Simulation summary

Crystal  Symmetry  Theory  Magnetocrystalline anisotropy constant [MJ/m³]  Magnetocrystalline anisotropy energy [meV per magnetic atom]
Ge2VI6  C2/m  r²SCAN with spin–orbit coupling  0.030  0.059
MnNi5Se  P4/mmm  r²SCAN with spin–orbit coupling  -0.68  -0.061
YMnFe  Imma  r²SCAN with spin–orbit coupling  0.17  0.029
YFe10Si2  Immm  r²SCAN with spin–orbit coupling  0.025  0.0027